formula, symmetry, system, method, remark, result
TiWP2, P-3m1, -, HSE06, -, "near-Fermi-level density of states (DOS, window half-width ≈ 0.2 eV) 0.294 states/eV per atom; ⟨vF⟩ 4.411 10⁵ m/s; shear modulus (VRH average) 142.1 GPa; Hill-averaged Young's modulus 346.3 GPa; elastic constant C11 308.3 GPa; elastic constant C12 105.3 GPa"
Heusler Rh2CuSn, Fm-3m, -, r2SCAN, -, "near-Fermi-level density of states (DOS, window half-width ≈ 0.2 eV) 0.383 states/eV per atom; ⟨vF⟩ 5.392 10⁵ m/s; direction-averaged Drude plasma frequency 5.095 eV; ρ × λ (directional average) 13.41 10⁻¹⁶ Ω m²"
BaRh3Al2, P6/mmm, on the lattice of BaRh3Sn2, PBEsol, "doubtful: the k-mesh, or the interpolation on it, may be too coarse", "near-Fermi-level density of states (DOS, window half-width ≈ 0.2 eV) 0.578 states/eV per atom"
Mg3CuAg2, P4/mmm, -, MS-PBEl, -, "near-Fermi-level density of states (DOS, window half-width ≈ 0.2 eV) 0.305 states/eV per atom"
Sc6Sn2C, Fm-3m, at the lattice parameters of Sc6Sn2O, mBEEF, -, "near-Fermi-level density of states (DOS, window half-width ≈ 0.2 eV) 1.037 states/eV per atom"
Mg3GeN, Pm-3m, -, MS2, -, "near-Fermi-level density of states (DOS, window half-width ≈ 0.2 eV) 0.549 states/eV per atom"
MgLaGe2, P4/mmm, -, rev-vdW-DF2, -, "near-Fermi-level density of states (DOS, window half-width ≈ 0.2 eV) 0.495 states/eV per atom; ⟨vF⟩ 6.843 10⁵ m/s"
LaYGa2In2, P-3m1, -, mBEEF, -, "near-Fermi-level density of states (DOS, window half-width ≈ 0.2 eV) 0.474 states/eV per atom"
FeB2, P6/mmm, on the lattice of MoB2, LDA, -, "near-Fermi-level density of states (DOS, window half-width ≈ 0.2 eV) 0.806 states/eV per atom; ⟨vF⟩ 2.712 10⁵ m/s; spin polarisation of the electronic states near the Fermi level -5.03 %; largest atomic spin magnetic moment 2.378 μB"
HfTaSi, Ima2, at the lattice parameters of HfZrSi, r2SCAN, -, "near-Fermi-level density of states (DOS, window half-width ≈ 0.2 eV) 0.552 states/eV per atom"
HfSeTe, P3m1, P = 1.5 GPa, sX-LDA, -, "near-Fermi-level density of states (DOS, window half-width ≈ 0.2 eV) 0.208 states/eV per atom"
ScAgSn, P-6m2, -, r2SCAN, -, "near-Fermi-level density of states (DOS, window half-width ≈ 0.2 eV) 0.508 states/eV per atom; ⟨vF⟩ 4.922 10⁵ m/s; direction-averaged Drude plasma frequency 4.097 eV; ωp (basal plane) 3.600 eV; c-axis Drude plasma frequency 4.944 eV; ρ × λ (directional average) 16.23 10⁻¹⁶ Ω m²"
V5Pt, Cmmm, -, v2-sregTM, -, "near-Fermi-level density of states (DOS, window half-width ≈ 0.2 eV) 0.848 states/eV per atom"
Ta2PtPd, Amm2, at the lattice parameters of Zr2PtPd, HISS, -, "near-Fermi-level density of states (DOS, window half-width ≈ 0.2 eV) 0.757 states/eV per atom; ⟨vF⟩ 3.095 10⁵ m/s"
CaIrB, P-6m2, -, LDA, -, "near-Fermi-level density of states (DOS, window half-width ≈ 0.2 eV) 0.331 states/eV per atom; ⟨vF⟩ 5.426 10⁵ m/s"
Hf2GaBi3, P-4m2, P = 3 GPa, LDA, -, "near-Fermi-level density of states (DOS, window half-width ≈ 0.2 eV) 0.451 states/eV per atom"
BaPb2MgO, P4/mmm, -, PBEsol, -, "near-Fermi-level density of states (DOS, window half-width ≈ 0.2 eV) 0.393 states/eV per atom; shear modulus (VRH average) 22.73 GPa; Hill-averaged Young's modulus 58.81 GPa; elastic constant C11 87.30 GPa; elastic constant C12 28.19 GPa; elastic constant C13 18.31 GPa"
MgScS2, R-3m, -, HISS, -, "near-Fermi-level density of states (DOS, window half-width ≈ 0.2 eV) 0.326 states/eV per atom; ⟨vF⟩ 5.919 10⁵ m/s; shear modulus (VRH average) 61.30 GPa; Hill-averaged Young's modulus 151.3 GPa; elastic constant C11 175.3 GPa; elastic constant C12 51.74 GPa"
Ta2VPt, P4/mmm, -, PBEsol, -, "near-Fermi-level density of states (DOS, window half-width ≈ 0.2 eV) 0.916 states/eV per atom; ⟨vF⟩ 3.604 10⁵ m/s; direction-averaged Drude plasma frequency 5.081 eV; ωp (basal plane) 5.177 eV; c-axis Drude plasma frequency 4.884 eV; ρ × λ (directional average) 8.239 10⁻¹⁶ Ω m²"
BaAgO2, P4/mmm, -, HSE06, -, "near-Fermi-level density of states (DOS, window half-width ≈ 0.2 eV) 0.126 states/eV per atom"
Hf2TaTiN2, Amm2, on the lattice of Hf2ZrTiN2, r2SCAN, -, "near-Fermi-level density of states (DOS, window half-width ≈ 0.2 eV) 0.409 states/eV per atom; direction-averaged Drude plasma frequency 3.800 eV; ρ × λ (directional average) 15.89 10⁻¹⁶ Ω m²"
Ag2CuSbTe4, I-42m, +2% uniaxial strain along [100], r2SCAN, -, "near-Fermi-level density of states (DOS, window half-width ≈ 0.2 eV) 0.359 states/eV per atom; E_strained − E_unstrained 0.966 meV per atom; σ (uniaxial, tension positive) 0.493 GPa"
Y3Fe2In, P4/mmm, -, HSE06, doubtful: it relaxed to a cell whose proportions differ from the given one's by over 8%, "near-Fermi-level density of states (DOS, window half-width ≈ 0.2 eV) 0.394 states/eV per atom; spin polarisation of the electronic states near the Fermi level 12.07 %; largest atomic spin magnetic moment 3.446 μB"
HfNi2Si2, I4/mmm, -, LDA, -, "near-Fermi-level density of states (DOS, window half-width ≈ 0.2 eV) 0.519 states/eV per atom"
ordered Ta0.5Nb0.5Mn, P4/mmm, -, r2SCAN, -, "near-Fermi-level density of states (DOS, window half-width ≈ 0.2 eV) 0.271 states/eV per atom; ⟨vF⟩ 5.210 10⁵ m/s"
Hf4Nb4ZnIn, Cmmm, -, HSE12s, -, "near-Fermi-level density of states (DOS, window half-width ≈ 0.2 eV) 0.841 states/eV per atom"
Zr6PdSi2, P-62m, -, WC, -, "near-Fermi-level density of states (DOS, window half-width ≈ 0.2 eV) 1.038 states/eV per atom"
Zr2GeN, P63/mmc, -, LDA, -, "near-Fermi-level density of states (DOS, window half-width ≈ 0.2 eV) 0.434 states/eV per atom"
YScCuIn, F-43m, -, PBEsol, -, "near-Fermi-level density of states (DOS, window half-width ≈ 0.2 eV) 0.902 states/eV per atom; ⟨vF⟩ 2.243 10⁵ m/s; shear modulus (VRH average) 26.11 GPa; Hill-averaged Young's modulus 70.39 GPa; elastic constant C11 105.5 GPa; elastic constant C12 63.21 GPa"
Y2NiAg, Amm2, "+4.5% shear, axes [001] and [100]", r²SCAN+rVV10, -, "near-Fermi-level density of states (DOS, window half-width ≈ 0.2 eV) 0.628 states/eV per atom; ⟨vF⟩ 4.138 10⁵ m/s; E_strained − E_unstrained 3.689 meV per atom; tangential stress 1.199 GPa"
MoPt4, I4/m, biaxially strained by +0.5% in the (001) plane, SCAN, -, "near-Fermi-level density of states (DOS, window half-width ≈ 0.2 eV) 0.930 states/eV per atom"
La4SnSe3, I4/mmm, +1.6% uniaxial deformation along [100], LDA, -, "near-Fermi-level density of states (DOS, window half-width ≈ 0.2 eV) 0.410 states/eV per atom"